optPBE-vdW run on Ag2Au3In5Ni2 in Imm2 finished: mean density of states in a window of roughly ±0.4 eV centred on EF = 0.400 states/eV per atom
r²SCAN+D3(BJ) run on VZnO3(100) surface in Pnma, 10.2 Å film finished: net spin moment = 0.20 μ_B/atom
PBEsol run on Sn6Se4S in C2 (remark: doubtful: the cell and its end members may not have kept one structure) finished: ΔH_mix relative to Sn6S5 (C2/m) and Sn6Se5 (C2/m) = -0.251 meV/atom
r2SCAN run on Zn3WZr4 in P4/mmm finished: enthalpy of formation = -0.21 eV per atom
optB88-vdW run on NiAs-type titanium(II) sulfide, Se_S center, 1 in 18 finished: mean density of states in a window of roughly ±0.4 eV centred on EF = 0.675 states/eV per atom
LDA run on indium(II) sulfide in Pnnm, Al_S center, 1 in 16 (remark: doubtful: it includes the strain energy of another functional's geometry) finished: ΔE_sub = 2.01 eV
HSE06 run on nickel dichloride in P6_3mc, Se_Cl center (site 2 of 2), 1 in 16 (remark: doubtful: it includes the strain energy of another functional's geometry) finished: ΔE_sub = 2.58 eV
vdW-DF-cx run on Pd7Pt2(10-10) surface in P-62m, 13.1 Å film finished: mean density of states in a window of roughly ±0.2 eV centred on EF = 2.097 states/eV per atom
HSE06 run on silicon dioxide in C2, vanadium replacing Si (site 4 of 4), 12.5% V finished: theoretical occupied-unoccupied gap = 2.933 eV, net spin magnetic moment per cell = 1 μ_B, highest spin moment of any atom = 0.725 μ_B
PBEsol run on Al4Fe3Mn2(10-10) surface in P-3m1, 10.6 Å film finished: vacuum work function = 4.22 eV
PBEsol run on Pb4CaTe4Se in I4/m finished: enthalpy of formation = -0.65 eV per atom
PBEsol run on Y3Se2 in R-3c finished: mean density of states in a window of roughly ±0.2 eV centred on EF = 0.835 states/eV per atom
HSE06 run on SrSnO3 in Imma, Ba substituting for Sr, 1 in 6 finished: theoretical width of the largest electronic gap close to EF = 3.291 eV, theoretical occupied-unoccupied gap = 3.291 eV; vs experiment: undoped SrSnO3 (orthorhombic perovskite, Pnma): band gap 4.27 eV (indirect)
PBEsol run on Nb5Cr4Al in P4/mmm, (110) surface, 8.8 Å film finished: mean density of states in a window of roughly ±0.2 eV centred on EF = 1.061 states/eV per atom
WC run on Sn2Pd4CaSr in P-6m2, Ba_Ca center, 1 in 4 finished: mean density of states in a window of roughly ±0.4 eV centred on EF = 0.509 states/eV per atom
vdW-DF run on La4N2O3 in C2/m, neutral Vac_La center (6-fold site), 45-atom cell finished: net spin magnetic moment per cell = 3 μ_B, highest spin moment of any atom = 0.948 μ_B
r2SCAN run on epsilon-Ti2N in P42/mnm, Nb substituting for Ti, 1 in 16 finished: ΔE_sub = 0.69 eV
HSE06 run on SrGeP2O8 in C2/c, neutral P vacancy, 48-atom cell finished: theoretical width of the largest electronic gap close to EF = 2.683 eV, theoretical occupied-unoccupied gap = 2.325 eV, net spin magnetic moment per cell = 1 μ_B, highest spin moment of any atom = 0.794 μ_B
LDA run on Cd3Mg2SSe4(11-20) surface in R3m, 6.3 Å film finished: ionization potential (IP) = 5.87 eV
r²SCAN+rVV10 run on La3Pt3Ge in P-1, neutral Ge vacancy, 28-atom cell finished: mean density of states in a window of roughly ±0.4 eV centred on EF = 0.685 states/eV per atom
LDA run on BiSb2GaSe6, Cd_Ga center in a sheet, 1 in 4 (remark: doubtful) finished: vacuum work function = 5.55 eV
PBEsol run on E-phase NiTiSi finished: theoretical bandgap energy = 0.00 eV
HSE03 run on FeCr4Nb5(110) surface in P4/mmm, 8.6 Å film finished: net spin moment = 0.76 μ_B/atom
r²SCAN+SOC run on HfSc2Ge2 in P4/mbm (remark: doubtful: it includes the strain energy of another functional's geometry) finished: enthalpy of formation = -0.79 eV per atom